crystal	space group	theory	result
Mg3Pt2	No. 71	r2SCAN	volume 17.7 Å3/atom
CoPt2Zn	No. 139	r2SCAN	spontaneous magnetization 0.49 T; spin polarization of the density of states at the Fermi level -30 %
C19H13BrO	No. 2	r2SCAN+rVV10	density of states effective mass for electrons 7.9 mₑ; effective density of states in the conduction band at 300 K 5.6e+20 cm^-3; energy distance from the lowest conduction band to the next 0.04 eV; hole effective mass m_p* 8.7 mₑ; density of states effective mass of holes 9.6 mₑ; effective density of states for holes at T = 300 K 7.5e+20 cm^-3
Cd2As3I	No. 15	r2SCAN + spin-orbit coupling	SOC-induced valence-band spin splitting 0.00 meV; linear spin-splitting coefficient for holes 0.00 eV Å; conduction band spin-splitting energy 0.00 meV; linear spin-splitting coefficient of the conduction band 0.00 eV Å
Na2PbZnF8	No. 65	r2SCAN	E_form -2.53 eV per atom
VNi4Cu3	I4/mmm	r2SCAN	plasma energy ħω_p 3.48 eV; root-mean-square Fermi velocity 2.50 ×10⁵ m/s; ρ_0 × λ 11.7 ×10⁻¹⁶ Ω m²; lowest free-carrier plasma energy 3.43 eV; ω_p,max 3.57 eV; resistivity × MFP along the best axis 11.4 ×10⁻¹⁶ Ω m²
Ba2ZrW2N6	No. 166	HSE06	theoretical E_g^dir 2.32 eV; theoretical band gap with SOC 1.76 eV; theoretical spin-orbit-corrected direct band-gap energy 2.30 eV
Ga3AsTe2Se	No. 8	r2SCAN+rVV10	shear elastic modulus 27.3 GPa; Young's modulus 67.4 GPa; Poisson's ratio σ 0.24; calculated density 5.41 g/cm^3; bulk modulus B 41.8 GPa; elastic anisotropy index Aᵁ 0.79
Cs3La2ScSe6	C2/m	r2SCAN+rVV10	effective mass of electrons along the crystallographic b axis 0.58 mₑ; electron effective mass perpendicular to the bc plane 0.59 mₑ; electron effective mass along c 0.71 mₑ
LaZrCo	No. 129	r2SCAN	mean La Bader volume 25.5 Å3; mean Zr Bader volume 17.0 Å3; mean Co Bader volume 24.2 Å3
Au5Bi2Sb2	No. 12	r2SCAN+rVV10	worst-axis ρ_0λ 22.9 ×10⁻¹⁶ Ω m²
HfMnGa	No. 194	r2SCAN	shortest Mn–Ga distance 2.56 Å; shortest Hf–Mn distance 2.96 Å
NbAgAu2	No. 123	r2SCAN	mean Bader charge on niobium atoms 1.10 e; mean Bader charge on silver atoms 0.13 e; mean Bader charge on gold atoms -0.61 e
C18H20N4NiO6	P-1	r2SCAN+rVV10	formation energy relative to the convex hull 132 meV atom⁻¹; E_coh 4.98 eV per atom; calculated density 1.73 g/cm^3
Y3Cu2Ga3	Cmcm	r2SCAN	elastic tensor component C11 160 GPa; elastic tensor component C12 57.4 GPa; elastic tensor component C13 53.6 GPa; elastic tensor component C22 131 GPa; elastic tensor component C23 45.3 GPa; elastic tensor component C33 145 GPa
RbK2Gd(PO4)2	No. 164	r2SCAN	electric field gradient V_zz at Rb 0.00 ×10²¹ V/m²; electric field gradient V_zz at K -0.22 ×10²¹ V/m²; EFG asymmetry (K) 0.00; abs(C_Q) for K 0.319 MHz; position of the highest-frequency peak in the potassium NQR spectrum 0.160 MHz; electric field gradient V_zz at Gd 2.46 ×10²¹ V/m²